## hexagonal gallium nitride, Ge_Ga-Mn_Ga complex, charge +1, spin 2, about C1 symmetry, nucleus: Ga with 4 N at 1.93 to 1.98 Å, 3.18 Å from the atom with the most spin
r²SCAN on HSE06 geometries results
remark: the isotropic part lacks core polarization; in a test radical the isotropic part was over 25% off the all-electron value
gallium-69 contact hyperfine constant: 21.1 MHz
dipolar hyperfine coupling T(⁶⁹Ga) (A∥ = A_iso + 2T): 1.04 MHz

## o-hafnium oxide (space group #29), Si_Hf-Y_Hf complex, charge 0, spin 1/2, about C1 symmetry, nucleus: O with 1 Si at 1.71 Å and 3 Hf at 2.28 to 2.72 Å, 2.53 Å from the atom with the most spin
PBEsol on HSE06 geometries results
remark: a lower, rearranged state exists; the electron may be partly the host's own
isotropic ¹⁷O hyperfine constant A_iso: -4.86 MHz
A_dip(¹⁷O) (A∥ = A_iso + 2A_dip): -6.51 MHz
¹⁷O quadrupolar coupling constant CQ: -4.03 MHz
∫(ρ↑ − ρ↓) dV over the atom's Voronoi cell: 0.038 electrons

## gaseous TiOBr, name: bromooxotitanium
binary-encounter-Bethe (BEB) theory on G0W0 levels//ωB97X-D3(BJ) results
remark: not checked against measurements
total electron-impact ionization cross section at 70 eV: 10.0 Å²
total electron-impact ionization cross section at 100 eV: 9.72 Å²
total electron-impact ionization cross section at 200 eV: 7.75 Å²
total electron-impact ionization cross section at 500 eV: 4.60 Å²
total electron-impact ionization cross section at 1000 eV: 2.80 Å²

## hydroxylated wurtzite ZnO(0001), with 5.6 bridging OH per nm², reaction O-H* + Zn(acac)2 → O-Zn(acac)* + Hacac (first ligand exchange), 1.08 nm² cell
r²SCAN+rVV10 results
remark: a bond of the adsorbed molecule has already changed; the polar slab has an unscreened field
ΔE_ZPE of adsorption, prior to reaction: 0.05 eV

## calcium- and zirconium-codoped wurtzite AlN, with 16.7% and 16.7% of cation sites occupied, respectively, (0001) film, εxx = εyy = -3%, single SQS cell (Al32Ca8Zr8N48), lowest unconstrained switching pathway found, 48 f.u. switched
HSE06 on r²SCAN+rVV10 geometries results
remark: not checked against measurements
polarization switching barrier: 33.0 meV per formula unit

## amorphous InGaO_x (In/Ga = 2/1), O atom (bonded to 3 In; to 4 In without the defect; 2.51 Å from the defect) at an O vacancy holding one H (charge -1; as H on metal; the missing O was bonded to 2 In and 1 Ga; nearest metals Ga at 1.8 Å, In at 2.0 Å, In at 2.4 Å, In at 3.4 Å and In at 3.5 Å)
r2SCAN results
remark: such values missed their lab check; a learned potential made the glass; it may ionize in a larger cell; metals trap two of the electrons, and in HSE06 such forms are almost never as stable as charge +1; includes a lasting rearrangement of the glass
electric quadrupole coupling constant C_Q of the O-17 nucleus: 5.15 MHz
asymmetry parameter η of the electric field gradient tensor: 0.54

## HfO2/SiO2 on Si0.75Ge0.25(001) strained to Si, Si dangling bond (backed by one Ge, one O and one Si) with Sb in place of the Si (charge 0; 0.3 Å into the Si0.75Ge0.25 from the Si0.75Ge0.25/SiO2 interface at the channel's upper face; nearest its centre are Sb at 0.0 Å, O at 2.0 Å and Si at 2.6 Å) in a stack
PBEsol on HSE06 geometries results
remark: atoms' shifts narrowly missed their lab check; one small model of the interface; the alloy is an ordered stand-in
defect-induced Si 2p XPS binding energy shift in the initial-state approximation for the one atom of the higher-valued of 2 types located 3.5 Å from the center of the defect: 0.05 eV
initial-state contribution to the defect-induced O 1s binding-energy shift of an atom 3.6 Å from the defect's center: 0.05 eV
mean initial-state Si 2p core-level shift (CLS) in binding energy due to the defect for 2 atoms at 3.8 Å from its centre (lower in value of 2 inequivalent sets there): -0.01 eV
defect-induced Si 2p XPS binding energy shift in the initial-state approximation for the one atom of the higher-valued of 2 types located 3.8 Å from the center of the defect: 0.06 eV
initial-state contribution to the defect-induced O 1s binding-energy shift of an atom 3.8 Å from the defect's center: 0.03 eV
initial-state contribution to the defect-induced Si 2p binding-energy shift of an atom 3.9 Å from the defect's center: 0.00 eV

## amorphous Ga-Zn oxide (Ga:Zn = 2:1), O atom (neighbours Ga at 1.90 Å (which has 4 O), Ga at 1.91 Å (4 O), Ga at 1.92 Å (4 O)), defect-free, quenched sample 7, 1 eV broadening, energy scale calibrated to ZnO's measured peak
LAK with a full core hole on r²SCAN geometries results
remark: not checked against measurements; a learned potential made the glass
O K-edge absorption cross section at the 1st of 2 peaks: 1.65 Mb
oxygen K-edge photoabsorption cross section at peak 2 of 2: 0.37 Mb